According to DFT (r2SCAN), an O atom (bonded to 1 In, 1 Ga and 2 Zn; 3.63 Å from the defect) at interstitial H (charge +1; as a hydroxyl; nearest metals Ga at 2.3 Å, Zn at 2.5 Å, Zn at 2.5 Å, In at 2.6 Å and Zn at 2.7 Å) in amorphous InGaZnO4 (remark: not checked against measurements; a learned potential made the glass; without the cell's charged background, about 0.2 eV higher per unit of positive charge; with the core hole its sign may differ) has an initial-state ΔBE(O 1s) vs. the O mean in the defect-free film of 0.40 eV and an initial-state O 1s core-level binding energy shift relative to the same atom in the defect-free structure of 0.18 eV.